When Y,F-codoped monoclinic HfO₂ (P21/c) with Y on 12.5% of cation sites and F on 6.25% of anion sites (relaxed lattice parameters and positions (zero stress), one Hf₂₈Y₄O₆₀F₄ SQS, no configurational averaging) is calculated with r2SCAN (remark: not checked against measurements), the energy referenced to the polar Pca21 structure is -52.8 meV per formula unit.
When a Ga atom (neighbours O at 1.84, 1.89, 1.97 and 2.15 Å; H at 1.65 Å; nearest metal In at 3.03 Å; 1.65 Å from the defect) at an O vacancy holding one H (charge -1; as H on metal; the missing O was bonded to 1 In, 1 Ga and 1 Zn; nearest metals Ga at 1.7 Å, Zn at 1.9 Å, Zn at 2.9 Å, In at 3.2 Å and In at 3.6 Å) in amorphous InGaZnO₄ with a low mass density of 5.24 g cm⁻³ is calculated with LAK ΔSCF on r2SCAN geometries (remark: not checked against measurements; a learned potential made the glass; it may ionize in a larger cell; metals trap two of the electrons, and in HSE06 such forms are almost never as stable as charge +1; without the cell's charged background, about 0.2 eV higher per unit of positive charge), the core-electron binding energy shift ΔCEBE of Ga 2p from the Ga mean in the defect-free film is -0.10 eV.
When wurtzite GaN co-doped with Mg (12.5% of cation sites) and Ti (12.5% of cation sites) (relaxed lattice parameters and positions (zero stress), one Ga₃₆Mg₆Ti₆N₄₈ SQS, no configurational averaging) is calculated with LDA (remark: not checked against measurements), the unit-cell edge length a is 3.193 Å and the unit-cell edge c is 5.132 Å.
We ran r2SCAN+rVV10//rev-vdW-DF2 on the reaction COH* → CO* + H* on Si-terminated MnP-type RhSi(011) (axes b < a < c) (remark: not checked against measurements) and found that its energy change of the surface reaction, each species adsorbed on its own is -1.40 eV.
We ran CCSD(T)//ωB97X-D3(BJ) on dissociative electron attachment to gas-phase NiClBr yielding Br⁻ and NiCl (remark: not checked against measurements) and found that its 0 K thermochemical threshold energy is 0.09 eV.
When the gas-phase dissociation Hf(NH2)(NMe2)3⁺ → Hf(NMe2)3⁺ + NH2 is calculated with ωB97M-V//ωB97X-D3(BJ) (remark: not checked against measurements), the fragmentation energy at 0 K is 2.91 eV.
We ran B2GP-PLYP-D3(BJ)//ωB97X-D3(BJ) on the gas-phase dissociative electron attachment e⁻ + SiMeCl2 → SiCl2 + CH3⁻ (remark: not checked against measurements) and found that its 0 K thermochemical threshold energy is 2.08 eV.
We ran r2SCAN+rVV10 on a free-standing (101) film of 3 cation layers cut from non-polar orthorhombic (Pbcn) ZrO2 (indexed on a 5.0 × 5.6 × 5.2 Å cell, bare) (remark: not checked against measurements) and found that its parent bulk phase energy with the monoclinic (P21/c) bulk set to zero is 142.5 meV per cation.
When Lu-doped wurtzite AlN with Lu on 16.7% of cation sites ((0001)-oriented film at +3% biaxial strain, single Al₄₀Lu₈N₄₈ special quasirandom structure) is calculated with r2SCAN+rVV10, the theoretical density is 4.697 g/cc, the effective polar phonon frequency (⊥ c) is 581 cm^-1 and the c-axis effective polar phonon wavenumber is 500 cm^-1.
When anatase-phase TiO₂ in which 2 Ga and 2 Ta replace Ti atoms in a cell of 8 formula units (lowest in energy of the arrangements tried, relaxed to σ_ij = 0, C2/m space group) is calculated with PBEsol (remark: not checked against measurements), the lowest optical phonon frequency ω(Γ) for the 24-atom cell with no LO-TO correction is 56 cm^-1 and the frequency of the hardest optical Γ mode in the 24-atom cell with no LO-TO correction is 848 cm^-1.
We ran ωB97X-D3(BJ) on gaseous PtBr3⁻ (singlet, anion of: platinum tribromide) and found that its minimum Pt–Br distance between central atom and ligand is 2.343 Å, its maximum centre-to-ligand Pt–Br distance is 2.405 Å, its smallest angle between two Pt–Br bonds at the same Pt atom is 96 deg and its largest Br–Pt–Br bond angle is 168 deg.
We ran ωB97M-V/C-PCM//B3LYP-D4 with no outer waters on the aqueous-phase ligand exchange [Co(C₆H₄O₂)(H₂O)₄] + C₆H₄O₂²⁻ → [Co(C₆H₄O₂)₂]²⁻ + 4 H₂O (ligand, in any protonation state: catecholate) (remark: the same calculation in ωB97M-V/SMD missed its lab check) and found that its lg K for complex formation at 25 °C is 28.6.
When the reaction Hf(NMe2)4 → C8H23HfN4* + H* (by C-H scission; Hf(NMe2)4 = tetrakis(dimethylamido)hafnium) at a full inhibitor layer of 1-hexyne (bound by BuCCH → C6H9* + ½ H2; 5.4 per nm²) on bare W(110) (1.48 nm² cell, gas at 10 Pa) is calculated with transition-state theory on optB88-vdW//r2SCAN+rVV10 (remark: not checked against measurements; from a constrained structure, not a true saddle; with estimated vibrations), the activation energy for reaction out of the adsorbed state from the Arrhenius equation at 250 °C is 4.91 eV, the log10 of the rate constant from the adsorbed state in s⁻¹ at 250 °C is -38.8 and the log10 of the fraction of impinging molecules that react at 250 °C is -50.8.
When SiH₂Cl₂ on clean In₀.₅Ga₀.₅As(110) (molecular adsorbate, areal density 0.69 nm⁻²) is calculated with HSE06-D3//r2SCAN+rVV10 (remark: the same calculation in r2SCAN+rVV10 missed its lab check; the alloy is an ordered stand-in; at best metastable, as a reacted form is lower in r2SCAN+rVV10), the E_slab+ads − E_slab − E_ads,free is -0.75 eV.
When the gas-phase electron-impact dissociative ionization Li(OH) + e⁻ → Li⁺ + OH + 2e⁻ is calculated with ωB97M-V//ωB97X-D3(BJ) (remark: not checked against measurements), the 0 K thermochemical threshold energy is 9.74 eV.
When the gas-phase dissociative electron attachment e⁻ + GeH3Me → GeH3⁻ + CH3 is calculated with CCSD(T)//ωB97X-D3(BJ) (remark: not checked against measurements), the 0 K thermochemical threshold energy is 1.71 eV.